DFT results

orthorhombic Ga₂AlAs₃ (space group Imm2, no. 44), (010) slab, 18.1 Å thin film
functional: HSE06@PBE
theoretical bandgap: 1.5 eV